DFT results

When the initial uptake of MoCl5 after the inhibitor 1,3-diisopropylimidazol-2-ylidene (100 Pa; a full layer wherever it stays) on pristine W(110) compared with an amorphous Si₃N₄ surface carrying 4.3 NH₂ and 4.3 NH groups per nm² (precursor partial pressure 10 Pa) is calculated with transition-state theory on rev-vdW-DF2//r2SCAN+rVV10 (no better than guessing on published processes) (remark: this method missed its lab check on sticking probabilities; first steps on ideal surfaces, not a film's selectivity; one patch of a glass that a learned potential made; the slab has a lower form; this approach missed its lab check on selectivity; uptake on Si3N4 may be too high; uptake on W(110) may be too high), the base-10 logarithm of the uptake rate on W(110) relative to Si₃N₄ at 250 °C is 0.0 and the base-10 logarithm of the uptake rate on W(110) relative to Si₃N₄ at 400 °C is 0.5.